We ran PBE+D4 on Hg₃S₂Se (C2) and found that its volume is 24.6 Å³ per atom.
When ordered Mg₀.₅Cd₀.₅Te (P3m1) is calculated with PET-OMat-S+D3(BJ) (machine-learned potential), the volume is 33.9 Å³ per atom.
We ran HSE06@PBE on bismuth telluride (Bi₂Te₃) (R3̄m) (-0.75% biaxial strain in the (0001) plane) and found that its calculated band gap is 0.56 eV. In experiments on unstrained Bi2Te3 (R-3m), the band gap is 0.15 eV (300 K).
We ran PET-OMAD-S+D3(BJ) (machine-learned potential) on YInN₂ (R3̄m) and found that its volume is 13.0 Å³ per atom.
When GeSn₂ (P3̄m1) is calculated with PBE, the density is 5.313 g/cm³, the mean distance to the nearest neighbour is 2.702 Å, the lattice constant a is 4.498 Å, the lattice constant c is 11.06 Å and the mean distance from the Sn site to its 4 nearest neighbours is 2.778 Å.
When δ-hafnium nitride is calculated with PBE+rVV10L, the calculated band gap is 0.00 eV. Experimentally, it has a band gap of 0 eV (a metal, no gap).
We ran PBE on In₂NAs (Pmn2₁) (+2.4% biaxial strain in the (001) plane) (remark: doubtful) and found that its energy relative to the unstrained cell is 8.869 meV/atom.
We ran PET-OMat-S (machine-learned potential) on FeNi₂TeO₆ (R3) (remark: not the ground state) and found that its bulk modulus is 151 GPa.
We ran PBE on Hf₃Pt (P6₃/mmc) (at 5 GPa) and found that its density of states within about 0.2 eV of the Fermi level is 0.996 states/eV per atom.
We ran r²SCAN on NaCl-type iron mononitride (remark: not the ground state) and found that its density of states within about 0.2 eV of the Fermi level is 0.711 states/eV per atom, its mean Fermi velocity is 5.133 10⁵ m/s and its spin polarisation near the Fermi level is -32.77 %.
When LuCo₄Ni (P6̄m2) is calculated with MACE-MPA-0 (machine-learned potential), the energy of formation is -0.17 eV per atom.
When ordered In₀.₂Ga₀.₄Al₀.₄N (R3m) (+3% uniaxial strain along [1-100]) is calculated with PBEsol, the mean electron mass is 0.17 electron masses.
When HfSn₃S₈ (P2/m) (+0.5% biaxial strain in the (001) plane) is calculated with HSE06@PBE, the calculated band gap is 0.90 eV.
We ran PBEsol+D3 on a two-dimensional crystal of antimony telluride (Sb₂Te₃) and found that its mean electron mass is 0.10 electron masses.
When WZ gallium arsenide (+2.4% uniaxial strain along [11-20]) is calculated with PET-OMAD-S (machine-learned potential), the lowest optical phonon at the zone centre (negative if imaginary) is 52.89 cm⁻¹.
When SnCdSeTe (P4/mmm) (on the lattice of SnGeSeTe) is calculated with PBE, the lowest optical phonon at the zone centre (negative if imaginary) is -57.38 cm⁻¹.
When gamma′-Fe₄C (no spin) is calculated with r²SCAN (remark: doubtful: it includes the strain energy of another functional's geometry), the energy relative to the ferromagnetic start is 846.2 meV per Fe atom.
We ran revPBE on KBiTi₂O₆ (Fm3̄m) (remark: doubtful) and found that its hole mass (harmonic mean over directions) is 1.408 m_e.
When AlBN₂ (P3m1) is calculated with SevenNet-l3i5 (machine-learned potential), the volume is 8.3 Å³ per atom.
When As₃N₅ (Imm2) (-2.4% biaxial strain in the (100) plane) is calculated with PBEsol+D3(BJ), the mean electron mass is 0.26 electron masses.
When Ti₂Pd₂AlP (R3m) is calculated with PBE, the hole mass (harmonic mean over directions) is 0.784 m_e.
When Ruddlesden-Popper Ba2SnO4 (I4/mmm) (+3% biaxial strain in the (001) plane) is calculated with PET-OMat-S (machine-learned potential) (remark: without LO-TO splitting), the top optical phonon is 516 cm⁻¹.
When SnSiO4 (P2) is calculated with PBEsol, the density is 3.956 g/cm³, the mean distance to the nearest neighbour is 1.714 Å, the lattice constant a is 5.473 Å, the lattice constant b is 5.512 Å, the lattice constant c is 8.891 Å and the β of the conventional cell is 98.32 °.
We ran r²SCAN on FeIr₂Sn₃ (Cmmm) (on the lattice of FeCo2Sn3) and found that its density of states within about 0.2 eV of the Fermi level is 0.432 states/eV per atom, its spin polarisation near the Fermi level is -41.12 % and its largest spin moment on one atom is 1.834 μB.